Computed values

crystal  symmetry  system  theory  remark  result
Bi$_{2}$InSbS$_{2}$Te$_{4}$  -  substitutional Pb impurity at the Bi site (site 2 of 2) in a sheet, 1 out of 4  PBE  doubtful: the moment doesn't fit the electron count, so bands are partly filled on this k-mesh  total magnetic moment per cell 0.868 μ_B; maximum site-projected spin moment 0.053 μ_B
molybdenum sulfoselenide  P$\bar{3}$m1  neutral Mo monovacancy (next to 6 Se), 36-atom simulation cell  LDA  doubtful  total magnetic moment per cell 0.272 μ_B; maximum site-projected spin moment 0.045 μ_B
lanthanum polyphosphate  C222$_{1}$  substitutional N impurity at the O site (site 4 of 5), 1 out of 18  AM05  -  total magnetic moment per cell 1 μ_B
alpha-anhydrous magnesium chloride  R$\bar{3}$m  substitutional Se impurity at the Cl site, doped with 12.5% selenium and biaxially strained by +2% in the (0001) plane  PBEsol+D3(BJ)  -  total magnetic moment per cell 0.985 μ_B; maximum site-projected spin moment 0.667 μ_B
Cd3Hg2Zn2Te7  R3m  Sb substituting for Te (site 3 of 7), 4.76% Sb  PBE  doubtful  total magnetic moment per cell 0.367 μ_B; maximum site-projected spin moment 0.038 μ_B
GaBP$_{2}$  R3m  neutral Ga-on-P antisite (next to 3 B and 1 Ga), +1.6% equibiaxial strain in (0001) ∥ cubic {111}, supercell size: 28 atoms  LDA  doubtful  total magnetic moment per cell 0.263 μ_B; maximum site-projected spin moment 0.032 μ_B
Mo$_{2}$S$_{2}$SeTe  P3m1  neutral Mo monovacancy (next to 3 S and 3 Se), 24-atom simulation cell  LDA  -  total magnetic moment per cell 0.002 μ_B; maximum site-projected spin moment 0.000 μ_B
MnSe  R-3m  Sb substituting for Mn, 1 in 14  vdW-DF  doubtful: the moment doesn't fit the electron count, so bands are partly filled on this k-mesh  total magnetic moment per cell 4.165 μ_B; maximum site-projected spin moment 4.289 μ_B
Sr$_{2}$MgH$_{6}$  P$\bar{3}$m1  neutral H monovacancy, 27-atom simulation cell  PW91  doubtful  total magnetic moment per cell 1 μ_B
copper tungsten sulfide  -  substitutional As impurity at the S site in a sheet, with 12.5% arsenic  PBEsol  -  total magnetic moment per cell 1 μ_B; maximum site-projected spin moment 0.205 μ_B
Sc3Al2GaN6  R3  neutral N vacancy (site 2 of 4), 24-atom cell  r2SCAN+D3(BJ)  -  total magnetic moment per cell 1 μ_B; maximum site-projected spin moment 0.076 μ_B
WMo3S8  Pmm2  neutral Mo interstitial, 24-atom cell  r2SCAN+D3(BJ)  doubtful: the moment doesn't fit the electron count, so bands are partly filled on this k-mesh  total magnetic moment per cell 0.867 μ_B; maximum site-projected spin moment 0.273 μ_B
NaLiNb$_{2}$O$_{6}$  R3  neutral Li monovacancy, 40-atom simulation cell  PBE  -  total magnetic moment per cell 0.980 μ_B; maximum site-projected spin moment 0.077 μ_B
wurtzite InN  P63mc  C substituting for N, 1 in 18  TPSS  doubtful: the moment doesn't fit the electron count, so bands are partly filled on this k-mesh  total magnetic moment per cell 0.823 μ_B; maximum site-projected spin moment 0.149 μ_B
Mg$_{4}$SSe$_{3}$  R3m  neutral Mg monovacancy (site 2 of 4), 32-atom simulation cell  LDA  -  total magnetic moment per cell 1.998 μ_B; maximum site-projected spin moment 0.335 μ_B
boron nitride  P$\bar{6}$m2  substitutional Si impurity at the B site (site 1 of 2), 1 out of 18  r2SCAN+rVV10  -  total magnetic moment per cell 1 μ_B; maximum site-projected spin moment 0.276 μ_B
TiNbO$_{4}$  I$\bar{4}$m2  neutral Ti monovacancy, 30-atom simulation cell  PBE  -  total magnetic moment per cell 0.001 μ_B; maximum site-projected spin moment 0.000 μ_B
InB$_{5}$N$_{6}$  Cm  substitutional C impurity at the N site (site 4 of 4), with 16.7% carbon  LDA  -  total magnetic moment per cell 0.901 μ_B; maximum site-projected spin moment 0.499 μ_B
monoclinic tungstia  P2$_{1}$/c  neutral O monovacancy (site 2 of 6), 32-atom simulation cell  PBE  doubtful  total magnetic moment per cell 0.431 μ_B; maximum site-projected spin moment 0.107 μ_B
tetragonal perovskite lead(II) titanate  -  substitutional In impurity at the Pb site, with 25% indium  PBE  -  total magnetic moment per cell 0.996 μ_B
diamond cubic elemental silicon  -  N substitutional, 1 out of 54  r²SCAN  doubtful  total magnetic moment per cell 0.249 μ_B; maximum site-projected spin moment 0.017 μ_B
InGa$_{5}$P$_{2}$As$_{4}$  P3m1  neutral Ga monovacancy (site 2 of 5), 36-atom simulation cell  PBE  doubtful  total magnetic moment per cell 0.000 μ_B; maximum site-projected spin moment 0.000 μ_B
In2Ga2SSe3  P3m1  Zn substituting for Ga (site 2 of 2), 1 in 8  PBE+D3  doubtful  total magnetic moment per cell 0.005 μ_B; maximum site-projected spin moment 0.000 μ_B
carbon  -  P substitutional in a sheet, 1 out of 32  PBEsol  -  total magnetic moment per cell 1 μ_B; maximum site-projected spin moment 0.058 μ_B